DFT results

At the harmonic transition-state theory on r²SCAN+rVV10//rev-vdW-DF2 level, cleavage of CHCHC* into CHC* and CH* on PtSi(011) terminated by Si (axis convention b < a < c) (remark: the same calculation in rev-vdW-DF2 missed its lab check on barriers) shows a log10(k1/s⁻¹), forward step, T = 200 °C of -6.2, a log10(k1/s⁻¹), forward step, T = 300 °C of -2.6 and a log10(k1/s⁻¹), forward step, T = 400 °C of 0.0. According to PBE0-D3(BJ)/SMD//B3LYP-D4 with no outer waters, the aqueous conversion of [Pb(C3H2O4)(H2O)3] (distorted seesaw, singlet, ligand bound by 1 carboxyl O) to [Pb(C3H2O4)(H2O)] (trigonal pyramidal, singlet, ligand bound by 2 carboxyl O) (balanced by liquid water; ligand, in any protonation state: malonate) (remark: not checked against measurements) has a ΔG° at 25 °C of -12.3 kJ/mol. At the r²SCAN+rVV10 level, the reaction Ti-O + HF → Ti-F + H-O of one molecule with one Ti-O bond in TiO2 in the amorphous state (local geometry of one site selected for a low transition state: Ti–O 1.78 Å, Ti–O–Ti 131°, 5 O nearest neighbours at the attacked Ti, 2 Ti at the leaving O) (remark: a learned potential made the glass; other bonds change too; the energy may include a settling of the glass) shows a zero-point energy correction to the pre-reaction complex energy (relative to the free gas and the empty glass) of 0.06 eV. According to r²SCAN-D4//ωB97X-D3(BJ), the gas-phase dissociative ionization e⁻ + Pd(allyl)(OH) → Pd(allyl) + OH⁺ + 2 e⁻ (remark: not checked against measurements) has a thermochemical reaction threshold ΔE(0 K) of 16.58 eV. According to r²SCAN+rVV10, OH adsorbed on hydroxylated α-Al2O3(0001), with 15.3 bridging OH per nm² (undissociated, 0.73 molecules/nm²) (remark: at best metastable, as a reacted form is lower in r2SCAN+rVV10) has an E_def(surface) of 0.08 eV, an energy cost of distorting the adsorbate from its free geometry to its adsorbed geometry of 0.03 eV, an adsorbate-surface interaction energy relative to the deformed fragments of -0.72 eV, an E_ads,nl (nonlocal dispersion part of the adsorption energy) of -0.09 eV, an adsorption-induced change in zero-point energy of 0.07 eV and a top harmonic vibrational wavenumber of the adsorbate of 3024 cm-1. According to RPBE ΔSCF on r²SCAN+rVV10 geometries, a C atom (bonded to 2 H, N and C; one of 2 alike) of intact adsorbed SiMe3(NEt2) on bare Ru(0001) (coverage 0.99 per nm²) (remark: not checked against measurements) has a core-level C 1s binding-energy shift (relative to C bonded to 2 H, N and C in gaseous SiMe3(NEt2), after adding the adsorbate-free surface's work function) of -0.53 eV. According to HSE06 on r²SCAN geometries, an O atom (of a hydroxyl; neighbours Zn at 2.01 Å (which has 4 O), In at 2.26 Å (6 O), In at 2.29 Å (3 O); H at 0.972 Å; 0.97 Å from the defect) at interstitial H (charge -1; as a hydroxyl; nearest metals Zn at 2.4 Å, Ga at 2.6 Å, In at 2.6 Å, In at 2.7 Å and Ga at 2.9 Å) in amorphous InGaZnO4 with a low mass density of 5.24 g cm⁻³ (remark: such values missed their lab check; a learned potential made the glass; metals trap two of the electrons, and in HSE06 such forms are almost never as stable as charge +1) has a NQCC C_Q for ¹⁷O of -6.12 MHz and an EFG tensor asymmetry of 0.44. According to HSE06, polar orthorhombic (Pca21) Hf0.5Zr0.5O2 with N on 6.25% of the anion sites and compensating vacancies on 3.12% of the O sites (stress-free, one quasi-random Hf16Zr16O58N4 cell, single domain, axis 1 the long one and 3 along the polarization as counted from fluorite) (remark: not checked against measurements; functionals disagree widely) has an e33 of -0.14 C/m². According to CCSD(T)//ωB97X-D3(BJ), the reaction MoSF(g) + e⁻ → MoS⁺(g) + F(g) + 2e⁻ (remark: not checked against measurements; some of this molecule's thresholds have a large triples correction; spin-contaminated) has a thermochemical reaction threshold ΔE(0 K) of 12.97 eV. According to r²SCAN+rVV10, layered hexagonal phase of AlN with a lutetium cation fraction of 16.7%, constrained to stay flat (on a wurtzite-phase (0001) template at +2% epitaxial strain, single quasirandom Al40Lu8N48 supercell) has an average AIM (Bader) charge of Al of 2.52 e, an average AIM (Bader) charge of Lu of 1.91 e and an average AIM (Bader) charge of N of -2.41 e. According to ωB97M-V//r²SCAN+rVV10, the reaction Hf* + HCOOH(g) → Hf(HCOO)* + H* (on O) at a top Hf atom (originally bonded to 5 O) on bare amorphous HfO2 surface (A = 1.19 nm² per surface cell) (remark: not checked against measurements; one patch of a glass that a learned potential made) has a reaction energy for uptake of the ligand of -2.93 eV. According to B3LYP-D4/C-PCM with 12 explicit outer waters, [ZrF3(OH)2(H2O)]- in aqueous media (singlet state, octahedral geometry) has a mean length of the Zr–F bonds of 2.046 angstrom, a mean Zr–O(hydroxido) bond length of 2.040 angstrom, a mean Zr–O(aqua) distance of 2.308 angstrom, a nHB donated to outer-shell waters of 4 and a number of HOH···solute hydrogen bonds from the outer waters of 6. At the HSE06 on r²SCAN+rVV10 geometries level, rock-salt-structured MgO with Mg-site Be substitution (4 in 16 f.u.) (one quasi-random supercell, (001)-oriented film, +1% epitaxial strain, P1 symmetry) (remark: not checked against measurements) shows a calculated band-gap energy of 6.40 eV. At the optB88-vdW//rev-vdW-DF2 level, PH3_ads → PH2_ads + H_ads on silicon-terminated NiSi2(111) (remark: the same calculation in rev-vdW-DF2 missed its lab check) shows an Ea from the adsorbed reactant of 0.35 eV and an apparent activation barrier, referenced to the gas-phase reactant of -0.03 eV. At the ωB97M-V//ωB97X-D3(BJ) level, gaseous CH3CHNCH(CH3)CH2CH3 (remark: not checked against measurements) shows an adiabatic ionization energy (AIE) of 8.41 eV. At the RPBE ΔSCF on r²SCAN+rVV10 geometries level, a surface W atom (bonded to 10 W, and to Cl and Hf of the adsorbate; 0.1 Å above the adsorbate-free surface's top heavy atom; one of 3 alike) beside the adsorbed product of the step HfCl4 → HfCl3* + Cl* on clean (110) surface of tungsten (θ = 0.88 nm⁻²) (remark: its lab check passed, but had no case like this; the product may have lower forms) shows an EB(W 4f7/2) (EF = 0, calibrated to one experimental line) of 31.26 eV and a W 4f7/2 binding energy shift relative to the substrate peak of -0.13 eV.